DFT results

monoclinic ZrO2 (P21/c), Be on Zr's site, charge -2, atom: Zr with 7 O at 2.03 to 2.32 Å and 1 Be at 2.63 Å, 2.6 Å from the defect / r2SCAN ΔSCF (remark: such values missed their lab check, which had only other elements) / Zr 3d core-level shift (CLS) referenced to the ideal bulk crystal: -0.32 eV / initial-state contribution to the Zr 3d core-level shift relative to the perfect crystal: -0.31 eV / core-hole screening component of the zirconium 3d XPS chemical shift vs. the defect-free crystal: -0.01 eV
bilayer of a-ZrO2 on top of a-Al2O3, Zr atom (bonded to 5 O at 1.97 to 2.26 Å and 1 H at 1.97 Å; bonded to the added H; 0.9 Å into the amorphous ZrO2 from the interface) at interstitial H (charge -1; 0.1 Å into the amorphous Al2O3 from the interface) in a stack / HSE06 ΔSCF (remark: atoms' shifts narrowly missed their lab check; one small model of the interface) / Zr 3d BE shift vs. the same atom without the defect: -0.47 eV
orthorhombic Hf0.5Zr0.5O2(100) film on an amorphous SiO2 substrate, Zr atom (bonded to 1 H at 1.97 Å and 7 O at 2.03 to 2.38 Å; bonded to the added H; 1.0 Å into the orthorhombic Hf0.5Zr0.5O2 from the interface) at interstitial H (charge -1; 1.1 Å into the orthorhombic Hf0.5Zr0.5O2 from the interface) in a stack / r2SCAN ΔSCF on HSE06 geometries (remark: atoms' shifts narrowly missed their lab check; one small model of the interface; the alloy is an ordered stand-in) / Zr 3d BE shift vs. the same atom without the defect: -0.67 eV